Simulation summary

We ran r2SCAN meta-GGA on an O atom (bonded to 3 Ga; 2.80 Å from the defect) at an O vacancy (charge +2; the missing O was bonded to 1 In and 2 Ga; nearest metals Ga at 2.2 Å, In at 2.5 Å, Ga at 2.7 Å, Ga at 3.2 Å and In at 3.7 Å) in amorphous InGaZnO4 (cooled at 3 K/ps) (remark: not checked against measurements; a learned potential made the glass; includes a lasting rearrangement of the glass; without the cell's charged background, about 0.2 eV higher per unit of positive charge; with the core hole its sign may differ) and found that its initial-state O 1s binding-energy shift (relative to its element's mean in the defect-free film) is 0.55 eV and its initial-state O 1s binding-energy shift (relative to the same atom without the defect) is 0.21 eV.